Calculated properties

trigonal FeMo2 [P-3m1, #164], P-3m1 order with 67% unlike pairs by GGA-PBEsol -> atomic volume 13.9 Å³/atom
orthorhombic ordered Sn0.5Si0.5O2 [Pmn2_1, #31], +1.5% biaxial strain in the (100) plane by GGA-PBEsol -> atomic volume 10.2 Å³/atom
monoclinic Ge3PdPt3Si [Pm, #6] by SevenNet-0 (machine-learned potential) -> atomic volume 16.4 Å³/atom
trigonal C4MoSi3 [P3m1, #156] by PET-OMAD-S (machine-learned potential) -> atomic volume 10.9 Å³/atom